We ran r²SCAN+SOC on monoclinic Ag3AuBa4Sb4 (C2) (remark: doubtful: it includes the strain energy of another functional's geometry) and found that its enthalpy of mixing ΔH_mix from the I41md end members BaAgSb and BaAuSb is 1.722 meV per atom.